DFT results

formula & symmetry & functional & result \\
\hline
Eu2RhIr3 & R-3m & DFT (r2SCAN) & nearest neighbours (Ir–Ir) 2.68 Å; nearest neighbours (Rh–Ir) 2.70 Å; nearest neighbours (Eu–Rh) 3.14 Å \\
calcium niobium oxynitride & #14 & DFT (r2SCAN) & nearest neighbours (Nb–N) 2.02 Å; nearest neighbours (Nb–O) 2.02 Å; nearest neighbours (Ca–O) 2.36 Å \\
Y$_{2}$Rh$_{2}$Ag & #127 & DFT (r2SCAN) & nearest neighbours (Y–Rh) 2.78 Å; nearest neighbours (Rh–Ag) 2.87 Å \\
V4W4Mo3 & C2/m & DFT (r2SCAN) & nearest neighbours (V–Mo) 2.65 Å; nearest neighbours (V–V) 2.65 Å; nearest neighbours (W–Mo) 2.67 Å; nearest neighbours (W–W) 2.68 Å \\